DFT results

At the LDA level, a 2D sheet of AlBP2 shows a mean 2D Young's modulus of 86.13 N/m.
According to PBEsol, a sheet of GaS has a mean 2D Young's modulus of 81.57 N/m.